Simulation summary

Calculations on the band of the antisymmetric C-H stretch of CH3 bonded to O (2 modes per cell) at the reacting site after the step O-HfCl3* + MeOH → O-HfCl2(OMe)* + HCl (earlier: HfCl4 binds at O-H and loses Cl as HCl) on hydroxylated (101) face of α-cristobalite SiO2 with 4.9 OH nm⁻² present as single silanols (1.6 nm² cell) with DFT-PBEsol (remark: not checked against measurements; the product may have lower forms) yield a surface-normal component of the infrared intensity per cell of 5.3 km/mol.